diamond cubic Si (space group Fd-3m), Au on Si's site next to interstitial Na, charge +1, spin 1/2, about Cs symmetry, nucleus: Si with 3 Si at 2.33 to 2.36 Å and 1 Au at 2.42 Å, with the most spin, mean of 2 alike | HSE06 hybrid DFT (remark: the ground state is unsure; the isotropic part lacks core polarization) | ²⁹Si HFC A$_{xx}$ (principal value of smallest magnitude) -33.3 MHz | intermediate-magnitude principal value of the ²⁹Si hyperfine tensor -34.9 MHz | largest-magnitude principal value of the ²⁹Si hyperfine tensor -105 MHz